Q: What does DFT-r2SCAN give for the recoil ejection of H from the surface of Si(111) surface capped with one H per outermost atom and then modified by adding HF at an areal density of 5.2 nm⁻² (H atom 1.44 Å below the topmost atom, with 1 H-Si bond to the surface, recoil along the outward surface normal, 1.15 nm² cell, 0 K) (remark: Bader's method divides the host's own bonds unreliably)?
A: The mean Bader charge of the Si bonded to it (before the kick) is 1.58 e.